* oxygen vacancy with incorporated nitrogen near the interface between amorphous Al2O3 and the amorphous InGa3Zn2O8 beneath it, within non-crystalline Al2O3, 0.4 Å from interface no. 2: HSE06 (remark: one site in one model; the defect moves or rebonds away from this site) net spin moment (charge state +5) 0.00 μB, length of the N atom's shortest bond, to O (charge state +5) 1.201 Å, intrinsic atomic orbital (IAO) charge of the N atom (charge state +5) 0.36 e